Calculated properties

BaS2 in I4/mcm, +1.5% biaxial strain in the (001) plane, other dimensions held
functional: vdW-DF2
calculated smallest direct gap: 1.887 eV

NaCu3S2 in P-3m1
functional: DSH
calculated smallest direct gap: 3.097 eV